DFT results

bulk Janus 2H-MoSeS by r2SCAN => mean electron effective mass 0.77 m_e